- KFeS3 (R-3m): r²SCAN formation energy -0.5 eV atom⁻¹
- CdCs4Ge2Mg (No. 12), at the lattice parameters of Cs4MgCdPb2: PBEsol0 calculated bandgap energy 0.8 eV